Relaxed structures from a DFT study of Ru(hfac)2(CO)2 adsorbed on Ru(0001) precovered with 0.6 hfac per nm²

They can include metastable forms and reference structures, such as a clean host or a free molecule. Learned potentials proposed many of the starting structures, and made any amorphous part.

A slab (C17F18H3O8Ru101), relaxed in rev-vdW-DF2 with the first 50 atoms held:
147
Lattice="13.5531 0 0 -6.7765 11.7373 0 0 0 32.5" pbc="T T F"
Ru 0 1.565 6
Ru 2.711 1.565 6
Ru 5.421 1.565 6
Ru 8.132 1.565 6
Ru 10.842 1.565 6
Ru -1.355 3.912 6
Ru 1.355 3.912 6
Ru 4.066 3.912 6
Ru 6.777 3.912 6
Ru 9.487 3.912 6
Ru -2.711 6.26 6
Ru 0 6.26 6
Ru 2.711 6.26 6
Ru 5.421 6.26 6
Ru 8.132 6.26 6
Ru -4.066 8.607 6
Ru -1.355 8.607 6
Ru 1.355 8.607 6
Ru 4.066 8.607 6
Ru 6.776 8.607 6
Ru -5.421 10.955 6
Ru -2.711 10.955 6
Ru 0 10.955 6
Ru 2.711 10.955 6
Ru 5.421 10.955 6
Ru 1.355 0.782 8.138
Ru 4.066 0.782 8.138
Ru 6.777 0.782 8.138
Ru 9.487 0.782 8.138
Ru 12.198 0.782 8.138
Ru 0 3.13 8.138
Ru 2.711 3.13 8.138
Ru 5.421 3.13 8.138
Ru 8.132 3.13 8.138
Ru 10.843 3.13 8.138
Ru -1.355 5.477 8.138
Ru 1.355 5.477 8.138
Ru 4.066 5.477 8.138
Ru 6.777 5.477 8.138
Ru 9.487 5.477 8.138
Ru -2.711 7.825 8.138
Ru 0 7.825 8.138
Ru 2.711 7.825 8.138
Ru 5.421 7.825 8.138
Ru 8.132 7.825 8.138
Ru -4.066 10.172 8.138
Ru -1.355 10.172 8.138
Ru 1.355 10.172 8.138
Ru 4.066 10.172 8.138
Ru 6.777 10.172 8.138
Ru 4.055 3.908 10.248
Ru -0.004 1.564 10.274
Ru 2.709 1.559 10.268
Ru 5.425 1.563 10.273
Ru 8.14 1.569 10.283
Ru 10.845 1.564 10.274
Ru -1.357 3.914 10.274
Ru 1.348 3.916 10.268
Ru 6.776 3.919 10.272
Ru 9.488 3.905 10.282
Ru -2.703 6.262 10.277
Ru 0.002 6.261 10.276
Ru 2.708 6.267 10.273
Ru 5.425 6.256 10.271
Ru 8.132 6.26 10.281
Ru -4.061 8.613 10.276
Ru -1.351 8.611 10.274
Ru 1.351 8.614 10.284
Ru 4.072 8.613 10.282
Ru 6.769 8.612 10.282
Ru -5.421 10.954 10.274
Ru -2.709 10.957 10.277
Ru 0.002 10.95 10.284
Ru 2.714 10.959 10.279
Ru 5.421 10.959 10.273
Ru 1.354 0.777 12.335
Ru 4.055 0.78 12.337
Ru 6.784 0.751 12.337
Ru 9.496 0.789 12.338
Ru 12.203 0.785 12.344
Ru -0.007 3.131 12.336
Ru 2.672 3.108 12.321
Ru 10.856 3.127 12.341
Ru -1.346 5.477 12.341
Ru 1.346 5.471 12.337
Ru 9.548 5.504 12.327
Ru -2.7 7.831 12.339
Ru 0.003 7.827 12.339
Ru 2.684 7.848 12.337
Ru 8.186 7.86 12.327
Ru -4.063 10.179 12.339
Ru -1.353 10.174 12.339
Ru 1.369 10.18 12.342
Ru 4.075 10.175 12.338
Ru 6.782 10.184 12.338
Ru 5.374 3.087 12.386
Ru 8.141 3.16 12.369
Ru 4.003 5.464 12.388
Ru 5.451 7.816 12.369
Ru 6.852 5.517 12.454
O 7.315 4.153 14.086
O 5.907 6.606 14.085
C 6.08 3.563 14.337
C 4.775 5.838 14.339
C 4.882 4.388 14.44
H 4.053 3.912 14.966
F 7.076 1.491 15.051
F 3.499 7.745 15.066
C 6.185 2.467 15.396
C 3.887 6.48 15.403
F 4.995 1.861 15.62
F 2.761 5.762 15.627
F 6.613 2.976 16.574
F 4.548 6.582 16.58
F -4.367 10.124 17.987
F 11.106 0.887 18.577
F -4.142 8.162 18.916
C -3.984 9.488 19.111
F -2.667 9.725 19.302
F 4.094 10.643 19.472
C 10.797 0.231 19.717
F 9.519 0.527 20.033
C -4.79 10.005 20.323
O -4.711 11.269 20.433
O 12.984 0.287 20.553
O 1.812 3.219 20.57
C 11.79 0.618 20.833
H 8.164 8.031 20.867
C 1.517 2.22 21.056
C 8.093 9.082 21.131
Ru 1.023 0.59 21.848
C 11.31 1.259 21.977
H 10.245 1.46 22.04
C 7.327 9.428 22.247
F 6.899 7.078 22.571
O 7.09 10.583 22.72
C 2.508 0.714 22.989
F 5.296 8.489 23.03
C 12.112 1.645 23.056
C 6.635 8.311 23.055
O -0.187 1.519 23.219
O 3.422 0.779 23.683
F 10.107 2.408 24.149
C 11.453 2.361 24.253
F -1.646 3.633 24.328
F 7.041 8.349 24.34
F 11.761 1.737 25.405

A slab (C17F18H3O8Ru101), relaxed in rev-vdW-DF2 with the first 50 atoms held:
147
Lattice="13.5531 0 0 -6.7765 11.7373 0 0 0 32.5" pbc="T T F"
Ru 0 1.565 6
Ru 2.711 1.565 6
Ru 5.421 1.565 6
Ru 8.132 1.565 6
Ru 10.842 1.565 6
Ru -1.355 3.912 6
Ru 1.355 3.912 6
Ru 4.066 3.912 6
Ru 6.777 3.912 6
Ru 9.487 3.912 6
Ru -2.711 6.26 6
Ru 0 6.26 6
Ru 2.711 6.26 6
Ru 5.421 6.26 6
Ru 8.132 6.26 6
Ru -4.066 8.607 6
Ru -1.355 8.607 6
Ru 1.355 8.607 6
Ru 4.066 8.607 6
Ru 6.776 8.607 6
Ru -5.421 10.955 6
Ru -2.711 10.955 6
Ru 0 10.955 6
Ru 2.711 10.955 6
Ru 5.421 10.955 6
Ru 1.355 0.782 8.138
Ru 4.066 0.782 8.138
Ru 6.777 0.782 8.138
Ru 9.487 0.782 8.138
Ru 12.198 0.782 8.138
Ru 0 3.13 8.138
Ru 2.711 3.13 8.138
Ru 5.421 3.13 8.138
Ru 8.132 3.13 8.138
Ru 10.843 3.13 8.138
Ru -1.355 5.477 8.138
Ru 1.355 5.477 8.138
Ru 4.066 5.477 8.138
Ru 6.777 5.477 8.138
Ru 9.487 5.477 8.138
Ru -2.711 7.825 8.138
Ru 0 7.825 8.138
Ru 2.711 7.825 8.138
Ru 5.421 7.825 8.138
Ru 8.132 7.825 8.138
Ru -4.066 10.172 8.138
Ru -1.355 10.172 8.138
Ru 1.355 10.172 8.138
Ru 4.066 10.172 8.138
Ru 6.777 10.172 8.138
Ru -1.366 8.603 10.248
Ru 0.005 1.569 10.274
Ru 2.706 1.572 10.284
Ru 5.427 1.571 10.282
Ru 8.124 1.569 10.282
Ru 10.847 1.571 10.276
Ru -1.354 3.915 10.277
Ru 1.357 3.908 10.284
Ru 4.07 3.916 10.279
Ru 6.776 3.917 10.273
Ru 9.487 3.912 10.274
Ru -2.712 6.254 10.268
Ru 0.004 6.257 10.273
Ru 2.719 6.264 10.283
Ru 5.424 6.259 10.274
Ru 8.128 6.259 10.274
Ru -4.073 8.611 10.268
Ru 1.354 8.614 10.272
Ru 4.066 8.6 10.282
Ru 6.775 8.609 10.275
Ru -5.419 10.956 10.276
Ru -2.713 10.962 10.273
Ru 0.003 10.951 10.271
Ru 2.71 10.955 10.281
Ru 5.429 10.957 10.277
Ru 1.358 0.784 12.34
Ru 4.039 0.806 12.337
Ru 9.541 0.818 12.327
Ru 12.208 0.788 12.339
Ru 0.002 3.132 12.339
Ru 2.723 3.137 12.342
Ru 5.431 3.133 12.338
Ru 8.138 3.142 12.338
Ru 10.845 3.137 12.339
Ru 1.363 5.446 12.337
Ru -1.366 5.474 12.337
Ru 4.075 5.484 12.338
Ru 6.782 5.48 12.344
Ru 9.485 5.472 12.335
Ru -2.749 7.803 12.321
Ru 5.435 7.822 12.341
Ru 8.125 7.826 12.336
Ru -4.076 10.166 12.337
Ru 4.126 10.199 12.328
Ru 6.785 10.172 12.341
Ru 6.806 0.773 12.369
Ru -0.047 7.782 12.386
Ru 2.72 7.856 12.369
Ru -1.419 10.158 12.385
Ru 1.429 10.212 12.455
O 1.894 8.849 14.086
O 0.48 11.3 14.086
C 0.659 8.258 14.338
C -0.651 10.529 14.338
C -0.538 9.081 14.445
F 4.828 0.693 15.045
F 1.654 6.181 15.042
H -1.368 8.602 14.969
C 0.766 7.158 15.394
C -1.548 11.172 15.396
F -0.424 6.553 15.62
F -2.668 10.445 15.622
F 1.199 7.663 16.571
F -0.893 11.292 16.572
O -5.244 10.487 17.981
F 6.447 5.7 18.551
C -5.785 10.298 18.978
O 4.343 11.107 19.424
C 6.356 5.742 19.9
C 5.311 10.675 19.869
O 6.369 8.071 20.033
F 5.053 5.696 20.235
F 6.953 4.635 20.39
C 7.003 7.041 20.425
Ru 6.888 9.971 20.602
C 8.157 6.95 21.211
O 0.687 0.053 21.351
H 8.533 5.96 21.446
O -4.962 9.288 21.569
C 8.849 8.053 21.716
F -2.367 8.36 21.991
F 0.502 2.705 22.156
O 6 9.438 22.398
F 2.444 1.78 22.545
C 0.534 0.37 22.573
C -3.451 7.818 22.584
F -3.201 6.508 22.792
C 1.139 1.757 22.878
C 6.097 10.144 23.45
C 6.691 11.398 23.607
F -3.612 8.408 23.788
F 1.035 2.089 24.182
F 4.145 9.247 24.459
H 13.454 0.112 24.594
C 5.46 9.458 24.675
F 6.049 8.26 24.884
F 5.586 10.186 25.804
